Simulation summary

GW (G0W0 from PBE) gives C2N2S in Pbca (+2% biaxial strain in the (100) plane) a calculated direct band gap of 6.879 eV.

evGW0@r2SCAN gives Sr3HfSnO7 in I4mm (on the lattice of Ca3HfSnO7) a calculated direct band gap of 6.240 eV.

r²SCAN predicts that Pu3Sn in P4mm has a formation energy per atom of -0.6 eV per atom.

LC-ωPBE predicts that SiSSe in P2_1/c (+2% uniaxial strain along [001], other dimensions held) has a calculated bandgap energy of 8.9 eV.

LAK predicts that Cs5AuO2Te in P4/mmm has a reflectance at 589 nm of 15.72 %, a n(589 nm) of 2.311, a 589 nm extinction coefficient of 0.074, a n(193 nm) of 1.466 and a 193 nm extinction coefficient of 0.903.

HSE predicts that Sn3F8 in P2_1/c has a calculated direct band gap of 4.639 eV.

r²SCAN gives ordered Cu2Te0.5Se2.5 in I4/m a D_calc of 6.924 g/cm³, a mean NN distance of 2.566 Å, an a-axis length of 8.292 Å, a c of 5.418 Å and a ⟨d⟩ from the Cu site to its 6 NNs of 2.629 Å.

rigid-ion Morse (force field) gives Ca2GeO4 in Ama2 a G_H of 32.45 GPa, a VRH-averaged elastic modulus E of 85.30 GPa, a Poisson's ratio from the Hill-averaged bulk and shear moduli of 0.314, a longitudinal wave speed c_L in a polycrystal of 5.633 km s⁻¹, a transverse sound velocity v_t of the polycrystalline aggregate of 2.931 km s⁻¹ and a Debye temperature from elastic constants of 409.0 K.

WC gives rock-salt SnSe (+2.25% biaxial strain in the (111) plane) a strain energy E_s of 5.901 meV/atom and a ⟨σ_∥⟩ (tension positive) of 1.670 GPa.

r²SCAN predicts that Mn2Ni5Si in Pbam has an atomic volume of 11 Å³ per atom.

r2SCAN+D3(BJ) gives thiourea (CH4N2S) phase VI in Pnma (at 1.5 GPa) an atomic volume of 10 Å³ per atom.

HISS gives HfPdCu in I4mm (-1.5% biaxial strain in the (110) plane, other dimensions held) a calculated bandgap energy of 0.0 eV.

HSE predicts that CaMgTi4O10 in Amm2 (-1% uniaxial strain along [001]) has a calculated bandgap energy of 4.7 eV.

GGA-PBEsol gives Nb3Mo5 in P4/mmm a formation energy per atom of -0.1 eV per atom.

HSE predicts that In2GaAs3 in C2/m (at 3 GPa) has a DOS near E_F (about ±0.4 eV) of 0.243 states/eV per atom.

r²SCAN predicts that TiCoRhSi in Cmmm has an atomic volume of 13 Å³ per atom.

DD-r2SCANH predicts that BeZn2Se2Te in P3m1 has a calculated direct band gap of 1.957 eV.

r2SCAN+rVV10 gives MnFe8Pt2Pd in Amm2 (+4.5% shear strain between [001] and [010]) (remark: not the ground state) a net spin moment of 2.4 Bohr magnetons per atom.

PET-OMat-S (machine-learned potential) gives InGa2Al3N6 in Amm2 a formation energy per atom of -0.6 eV per atom.

TASK gives CO2 phase III (at 2 GPa) a reciprocal of the direction-averaged inverse hole effective mass of 2.799 m₀.

AM05 predicts that Ru5Mo3 in P4/mmm (remark: doubtful) has a DOS near E_F (about ±0.2 eV) of 1.133 states/eV per atom.

revTPSS predicts that Nb5Mn4Ru in P4/mmm has a reflectance at 589 nm of 65.39 %, a n(589 nm) of 4.977, a 589 nm extinction coefficient of 4.669, a n(193 nm) of 0.782 and a 193 nm extinction coefficient of 2.876.

HSE gives ScIrCoB2 in I-4m2 an elastic stiffness constant C33 of 284.0 GPa, an elastic stiffness constant C44 of 123.9 GPa, a Poisson's ratio from the Hill-averaged bulk and shear moduli of 0.223, a longitudinal wave speed c_L in a polycrystal of 6.320 km s⁻¹, a transverse sound velocity v_t of the polycrystalline aggregate of 3.775 km s⁻¹ and a Debye temperature from elastic constants of 555.8 K.

WC gives GaAl3N3As in P3m1 an atomic volume of 13 Å³ per atom.